Calculated properties

gas-phase dissociative ionization e⁻ + LaMe3 → LaMe2⁺ + CH3 + 2 e⁻ by r2SCAN-D4//ωB97X-D3(BJ) (remark: not checked against measurements) -> thermochemical onset at 0 K 7.70 eV
gas-phase dissociative electron attachment e⁻ + SiCl3(dmp) → SiCl3 + dmp⁻, dmp: 3-dimethylaminopropyl by ωB97M-V//ωB97X-D3(BJ) (remark: not checked against measurements) -> thermochemical onset at 0 K 4.00 eV
gas-phase DI process e⁻ + Mo(CO)5(OH2) → 2e⁻ + Mo(CO)4(OH2)⁺ + CO by PBE0-D3(BJ)//ωB97X-D3(BJ) (remark: not checked against measurements) -> thermochemical onset at 0 K 9.03 eV
the gas-phase ion-pair formation e⁻ + V(SH) → V⁺ + SH⁻ + e⁻ by B2GP-PLYP-D3(BJ)//ωB97X-D3(BJ) (remark: not checked against measurements) -> thermochemical onset at 0 K 7.48 eV
the gas-phase dissociative ionization e⁻ + SiH3(NH2) → SiH2(NH2) + H⁺ + 2 e⁻ by PBE0-D3(BJ)//ωB97X-D3(BJ) (remark: not checked against measurements) -> thermochemical onset at 0 K 17.27 eV
F⁻ formation from gaseous SnF$_{2}$(NH$_{2}$)$_{2}$ by electron-induced ion-pair dissociation, leaving SnF(NH$_{2}$)$_{2}$⁺ by CCSD(T)//ωB97X-D3(BJ) (remark: not checked against measurements) -> thermochemical onset at 0 K 9.19 eV
gas-phase dissociative ionization e⁻ + SnMe2Et → SnMeEt + CH3⁺ + 2 e⁻ by ωB97M-V//ωB97X-D3(BJ) (remark: not checked against measurements) -> thermochemical onset at 0 K 11.42 eV
gas-phase dissociative electron attachment e⁻ + SiH3(NEt2) → SiH3⁻ + NEt2 by r2SCAN-D4//ωB97X-D3(BJ) (remark: not checked against measurements) -> thermochemical onset at 0 K 2.11 eV
the gas-phase dissociative ionization e⁻ + Al(CF3)Cl2 → AlCl2 + CF3⁺ + 2 e⁻ by B2GP-PLYP-D3(BJ)//ωB97X-D3(BJ) (remark: not checked against measurements) -> thermochemical onset at 0 K 12.26 eV
the gas-phase ion-pair formation e⁻ + GeMe2(NH2) → GeMe2⁺ + NH2⁻ + e⁻ by r2SCAN-D4//ωB97X-D3(BJ) (remark: not checked against measurements) -> thermochemical onset at 0 K 9.78 eV
the gas-phase dissociative ionization e⁻ + SnMe(vinyl) → Sn(vinyl)⁺ + CH3 + 2 e⁻ by r2SCAN-D4//ωB97X-D3(BJ) (remark: not checked against measurements) -> thermochemical onset at 0 K 8.99 eV
gas-phase electron-impact dissociative ionization LaCl + e⁻ → Cl⁺ + La + 2e⁻ by ωB97M-V//ωB97X-D3(BJ) (remark: not checked against measurements; includes a large, rough spin-orbit shift; a ground state's spin is unsure; spin-contaminated; an atom's spin-orbit lowering may be too small) -> thermochemical onset at 0 K 18.09 eV
gas-phase dissociative electron attachment e⁻ + dmp → CH2NMe2⁻ + C2H4, parent molecule: 3-dimethylaminopropyl radical by ωB97M-V//ωB97X-D3(BJ) (remark: not checked against measurements) -> thermochemical onset at 0 K 0.92 eV
gas-phase ion-pair formation e⁻ + HfF3(NMe2) → HfF2(NMe2)⁺ + F⁻ + e⁻ by ωB97M-V//ωB97X-D3(BJ) (remark: not checked against measurements) -> thermochemical onset at 0 K 10.37 eV
gas-phase dissociative electron attachment e⁻ + EtCHO → CH3CH2CO + H⁻, parent molecule: propanal by CCSD(T)//ωB97X-D3(BJ) (remark: not checked against measurements) -> thermochemical onset at 0 K 3.06 eV
gas-phase dissociative electron attachment e⁻ + IrMeF2 → IrF2 + CH3⁻ by r2SCAN-D4//ωB97X-D3(BJ) (remark: not checked against measurements) -> thermochemical onset at 0 K 2.92 eV
gas-phase ion-pair formation e⁻ + P(vinyl)3 → P(vinyl)2⁺ + C2H3⁻ + e⁻ by ωB97M-V//ωB97X-D3(BJ) (remark: not checked against measurements) -> thermochemical onset at 0 K 9.78 eV
gas-phase dissociative ionization e⁻ + RhCp(py) → Rh(py)⁺ (rearranged) + Cp + 2 e⁻, py: pyridine by PBE0-D3(BJ)//ωB97X-D3(BJ) (remark: not checked against measurements) -> thermochemical onset at 0 K 9.82 eV
gas-phase reaction e + RhOF → RhF + O⁺ + 2e by B2GP-PLYP-D3(BJ)//ωB97X-D3(BJ) (remark: not checked against measurements) -> thermochemical onset at 0 K 17.98 eV
gas-phase dissociative ionization e⁻ + Si(NMe2)2(OEt) → Si(NMe2)2 + OEt⁺ (rearranged) + 2 e⁻ by ωB97M-V//ωB97X-D3(BJ) (remark: not checked against measurements) -> thermochemical onset at 0 K 9.00 eV
gas-phase dissociative electron attachment e⁻ + Me2CO → CH3CO⁻ + CH3, parent molecule: acetone by PBE0-D3(BJ)//ωB97X-D3(BJ) (remark: not checked against measurements) -> thermochemical onset at 0 K 3.27 eV
gas-phase reaction e + GeCl$_{2}$Br$_{2}$ → GeCl$_{2}$Br + Br⁺ + 2e by r2SCAN-D4//ωB97X-D3(BJ) (remark: not checked against measurements) -> thermochemical onset at 0 K 14.89 eV
dissociative (e,2e) ionization of gas-phase Zn(CF$_{3}$) to Zn⁺ and neutral CF$_{3}$ by B2GP-PLYP-D3(BJ)//ωB97X-D3(BJ) (remark: not checked against measurements) -> thermochemical onset at 0 K 9.94 eV
the gas-phase dissociative ionization e⁻ + SbOBr → SbO⁺ + Br + 2 e⁻ by B2GP-PLYP-D3(BJ)//ωB97X-D3(BJ) (remark: not checked against measurements) -> thermochemical onset at 0 K 10.80 eV